Calculated properties

1. Hf₃Ta₂WN₆ (No. 174): PBE volume 11.9 Å³ per atom